First-principles data

Q: What does GGA-PBE give for a TiWAl4(0 1 0) slab (Amm2, no. 38) (9.6 Å slab)?
A: The surface energy per unit area is 1.71 J/m^2.

Task: estimate the LDA result for an InAl2P2As(1 0 0) slab (Imm2, no. 44) (8.0 Å slab) (remark: doubtful: it includes the strain energy of another functional's geometry).
Answer: surface energy per unit area 0.90 J/m^2

Task: estimate the r2SCAN+SOC result for a Cu2TlSe2(1 0 0) slab (I4/mmm, no. 139) (3.8 Å slab) (remark: doubtful: it includes the strain energy of another functional's geometry).
Answer: surface energy per unit area 0.32 J/m^2

Q: What does SevenNet-l3i5 (machine-learned potential) give for a MgZr2O5(0 0 1) slab (Cmcm, no. 63) (10.4 Å slab)?
A: The surface energy per unit area is 1.36 J/m^2.

Q: What does r²SCAN give for an YSn3(1 1 1) slab (Pm-3m, no. 221) (8.0 Å slab) (remark: doubtful: it includes the strain energy of another functional's geometry)?
A: The surface energy per unit area is 0.35 J/m^2.

Task: estimate the PET-MAD-S 1.6 (machine-learned potential) result for a NbSiC2(11-20) slab (R3m, no. 160) (8.0 Å slab).
Answer: surface energy per unit area 2.06 J/m^2

Task: estimate the PET-MAD-S 1.6 (machine-learned potential) result for the (1 1 0) facet of InN (indium nitride) (F-43m, no. 216) (10.6 Å slab).
Answer: surface energy per unit area 1.50 J/m^2

Q: What does PET-OMAD-S (machine-learned potential) give for an InGaAlN3(11-20) slab (P3m1, no. 156) (8.2 Å slab)?
A: The surface energy per unit area is 1.59 J/m^2.

Q: What does LAK give for a FeTeS(1 0 0) slab (Pmn2_1, no. 31) (5.4 Å slab) (remark: doubtful: it includes the strain energy of another functional's geometry)?
A: The surface energy per unit area is 1.04 J/m^2.

Q: What does PET-OMAD-S (machine-learned potential) give for a RuNiGe4(11-20) slab (R-3m, no. 166) (8.1 Å slab)?
A: The surface energy per unit area is 1.06 J/m^2.

Task: estimate the GGA-PBEsol result for a L12 PtNi3(1 1 1) slab (6.2 Å slab).
Answer: surface energy per unit area 2.12 J/m^2

Q: What does SevenNet-0 (machine-learned potential) give for the (010) surface of Ga2AlP2As (Cm) (7.8 Å film)?
A: The surface energy per unit area is 0.69 J/m^2.

Q: What does MACE-MPA-0 (machine-learned potential) give for a WCo(11-20) slab (P-6m2, no. 187) (8.1 Å slab)?
A: The surface energy per unit area is 2.60 J/m^2.

Q: What does PET-OMAD-S (machine-learned potential) give for a face-centered cubic rhodium(1 1 0) slab (5.3 Å slab)?
A: The surface energy per unit area is 2.74 J/m^2.

Task: estimate the GGA-PBE result for a GaAl2As3(1 0 0) slab (I-4m2, no. 119) (4.0 Å slab) (remark: doubtful: it includes the strain energy of another functional's geometry).
Answer: surface energy per unit area 0.53 J/m^2

Q: What does GGA-PBEsol give for a ZrCuSiAs(1 0 0) slab (P4/nmm, no. 129) (3.6 Å slab)?
A: The surface energy per unit area is 1.66 J/m^2.